Simulation summary

Task: estimate the r2SCAN-D4/SMD//B3LYP-D4 with 12 explicit outer waters result for the complexation equilibrium [Cu(C₂O₄)(H₂O)₄](aq) + C₂O₄²⁻(aq) ⇌ [Cu(C₂O₄)₂(H₂O)]²⁻(aq) + 3 H₂O (ligand, in any protonation state: oxalate) (remark: the same calculation in ωB97M-V/SMD missed its lab check; the method's mean absolute error on like measurements is 1.9 log units).
Answer: log K for binding at 25 °C 4.9

Q: What does ωB97M-V/SMD//B3LYP-D4 with 12 explicit outer waters give for the formation of [In(C₆H₁₂NO₄)(H₂O)₃]²⁺ and 3 H₂O from [In(H₂O)₆]³⁺ and C₆H₁₂NO₄⁻ in aqueous solution (ligand, in any protonation state: bicinate) (remark: this method missed its lab check; the method's mean absolute error on like measurements is 1.8 log units)?
A: The log K for binding at 25 °C is 11.1 and the Δ_rG° at 25 °C is -63.4 kJ mol⁻¹.